wurtzite MgO (P63mc) was studied in AM05 (remark: doubtful: it includes the strain energy of another functional's geometry), where its energy of formation equals -2.6 eV/atom. As measured, MgO (periclase, Fm-3m) has a formation enthalpy of -601.7 kJ/mol (298 K, coarse crystals).